B2 nickel monoaluminide, +6.75% shear strain between [001] and [110] by MVS → density of states within about 0.2 eV of the Fermi level 0.405 states/eV per atom, mean Fermi velocity 7.172 10⁵ m/s
vanadium arsenide (VAs4) in #15 by rMS-RPBEl → density of states within about 0.2 eV of the Fermi level 0.472 states/eV per atom